DFT results

crystal	symmetry	case	functional	remark	surface energy per unit area [J/m2]
(1 3 0)-oriented TiW2Ge6 surface	C222	-	r2SCAN meta-GGA	-	1.29
(0 0 1)-oriented C8N2F4 surface	P212121	-	r2SCAN+rVV10	-	0.14
(0001)-oriented MgSb4Se7 surface	P-3m1	-	r2SCAN meta-GGA	-	0.04
Mg3In2Se6	C2/m	(131) surface	r2SCAN meta-GGA	-	0.32
(01-11)-oriented Tl2Se surface	P-3m1	-	r2SCAN+rVV10	perhaps lowered by a distortion	0.23
(10-10)-oriented Zn3In2S6 surface	R3	-	r2SCAN+rVV10	-	0.69
(0 0 1)-oriented La4Al3O10 surface	I4/mmm	-	DFT (PBEsol)	-	0.99
(11-21)-oriented CrSi2-type NbGe2 surface	-	-	r2SCAN meta-GGA	-	1.49
(0 1 0)-oriented ZrTa2C2 surface	Immm	-	r2SCAN meta-GGA	-	2.29
Ca2Pd2Bi	Immm	(011) surface	r2SCAN meta-GGA	-	0.92
Nb2Co	I4/mcm	(211) surface, no spin	r2SCAN meta-GGA	-	2.58
RbIO2F2	Pca21	(210) surface	r2SCAN+rVV10	-	0.31
(21-30)-oriented CsMnH3 surface	P63/mmc	-	r2SCAN meta-GGA	-	0.27
TaW7	P4/mmm	(100) surface	r2SCAN+rVV10	-	3.84
(0 1 1)-oriented double perovskite LiNd2OsO6 surface	-	-	r2SCAN meta-GGA	may be polar	1.24
ScCu2Al	Fm-3m	(110) surface	r2SCAN meta-GGA	-	1.60
(1 0 1)-oriented defect chalcopyrite ZnGa2Te4 surface	-	-	r2SCAN meta-GGA	-	0.37
(1 1 -3)-oriented Ca2ScRuO6 surface	P21/c	-	r2SCAN meta-GGA	-	1.43
(0 1 0)-oriented Ca2GeO4 surface	Pnma	-	r2SCAN meta-GGA	-	1.13
(0 0 1)-oriented CuHg2AlS4 surface	I-4	-	r2SCAN meta-GGA	may be polar	0.48
Mg2CdSe3	Cmc21	(110) surface	r2SCAN+rVV10	-	0.53
(0 4 1)-oriented Ca5Al2Sb6 surface	Pbam	-	r2SCAN+rVV10	-	0.72
(1 0 -2)-oriented Tl2CeSe3 surface	P21/m	-	r2SCAN+rVV10	-	0.29
(0 1 0)-oriented Pb2In3Cl7 surface	Cmc21	-	r2SCAN meta-GGA	perhaps lowered by a distortion	0.12
(3 3 2)-oriented Mo2Be surface	I4/mcm	-	r2SCAN meta-GGA	-	3.28
(1 1 1)-oriented In3O4 surface	Fd-3m	-	r2SCAN meta-GGA	-	0.40
(1 1 0)-oriented Cu2BeGeTe4 surface	I-4	-	r2SCAN meta-GGA	may be polar	0.45
(3 0 1)-oriented Ta5W4 surface	I4/mmm	-	r2SCAN+rVV10	-	3.33
(2 1 1)-oriented cubic SrZrO3 surface	-	-	r2SCAN meta-GGA	-	1.40
(1 1 2)-oriented stannite-type Cu2CdSnTe4 surface	-	-	r2SCAN+rVV10	may be polar	0.48
(0001)-oriented SrSn3Se4 surface	R-3m	-	r2SCAN+rVV10	-	0.38
(1 1 0)-oriented MnCo8 surface	I4/mmm	-	r2SCAN meta-GGA	-	2.33